Computed values

When HfNbO8Zr2 in #115 is calculated with PBE, the lattice constant a is 3.600 Å, the c lattice constant is 10.43 Å, the ρ_calc is 7.149 g/cm³, the mean nearest-neighbor separation is 2.065 Å, the smallest first-neighbour distance of zirconium is 2.075 Å and the maximum first-shell Zr–neighbour separation r_max is 2.076 Å.

When HfO8Ti2V in #6 (+0.8% axial strain in the [100] direction) is calculated with r²SCAN, the lattice constant a is 4.651 Å, the lattice parameter b is 3.040 Å, the c lattice constant is 9.200 Å, the ρ_calc is 5.785 g/cm³, the mean nearest-neighbor separation is 1.918 Å and the smallest first-neighbour distance of oxygen is 1.799 Å.

We ran PBE+D3(BJ) on Sn3SSe5 in P3m1 (-3% uniaxial strain along [0001]) and found that its lattice constant a is 3.824 Å, its c lattice constant is 17.36 Å, its ρ_calc is 5.915 g/cm³, its mean nearest-neighbor separation is 2.699 Å, its smallest first-neighbour distance of selenium is 2.715 Å and its maximum first-shell Se–neighbour separation r_max is 2.722 Å.

When HfO6Pb2Zr in #123 is calculated with PBE, the lattice constant a is 4.169 Å, the c lattice constant is 8.342 Å, the ρ_calc is 8.932 g/cm³, the mean nearest-neighbor separation is 2.252 Å, the smallest first-neighbour distance of oxygen is 2.071 Å and the maximum first-shell O–neighbour separation r_max is 2.100 Å.

We ran PBEsol on Al2NiRu in #65 (+3% axial strain in the [100] direction) and found that its lattice constant a is 5.910 Å, its lattice parameter b is 11.48 Å, its c lattice constant is 2.995 Å, its ρ_calc is 6.984 g/cm³, its mean nearest-neighbor separation is 2.518 Å and its smallest first-neighbour distance of nickel is 2.519 Å.

When AuCuSn2 in #164 (biaxially strained by -1.5% in the (0001) plane) is calculated with PBEsol, the lattice constant a is 4.161 Å, the c lattice constant is 16.02 Å, the ρ_calc is 10.33 g/cm³, the mean nearest-neighbor separation is 2.655 Å, the smallest first-neighbour distance of gold is 2.649 Å and the maximum first-shell Au–neighbour separation r_max is 2.900 Å.

When indium monotelluride in #12 (biaxially strained by +1.5% in the (001) plane) is calculated with PBE+D3(BJ), the lattice constant a is 12.57 Å, the lattice parameter b is 4.523 Å, the c lattice constant is 4.599 Å, the ρ_calc is 6.576 g/cm³, the mean nearest-neighbor separation is 2.899 Å and the smallest first-neighbour distance of tellurium is 2.914 Å. In the lab, unstrained InTe (tetragonal, I4/mcm) shows a density of 6.29 g/cm³.

We ran PBEsol on HfZrTi2Si4 in Pm (-1.5% uniaxial strain along [010]) and found that its lattice constant a is 5.130 Å, its lattice parameter b is 3.641 Å, its c lattice constant is 6.751 Å, its ρ_calc is 6.292 g/cm³, its mean nearest-neighbor separation is 2.511 Å and its smallest first-neighbour distance of silicon is 2.401 Å.

When WCS in C2/m (at 2.5 GPa) is calculated with r²SCAN, the lattice constant a is 8.311 Å, the lattice parameter b is 3.083 Å, the c lattice constant is 6.505 Å, the ρ_calc is 10.73 g/cm³, the mean nearest-neighbor separation is 2.066 Å and the smallest first-neighbour distance of tungsten is 2.183 Å.

When TiHfCN in R-3m (-1% uniaxial strain along [11-20]) is calculated with PBEsol, the lattice constant a is 3.126 Å, the c lattice constant is 30.52 Å, the ρ_calc is 9.795 g/cm³, the mean nearest-neighbor separation is 2.177 Å, the smallest first-neighbour distance of carbon is 2.176 Å and the maximum first-shell C–neighbour separation r_max is 2.228 Å.

When Mo3W in #65 is calculated with PBEsol, the lattice constant a is 3.138 Å, the lattice parameter b is 4.437 Å, the c lattice constant is 8.882 Å, the ρ_calc is 12.66 g/cm³, the mean nearest-neighbor separation is 2.714 Å and the smallest first-neighbour distance of tungsten is 2.717 Å.

We ran PBE on HfO5W in #31 and found that its lattice constant a is 3.861 Å, its lattice parameter b is 3.947 Å, its c lattice constant is 13.35 Å, its ρ_calc is 7.223 g/cm³, its mean nearest-neighbor separation is 1.903 Å and its smallest first-neighbour distance of hafnium is 1.984 Å.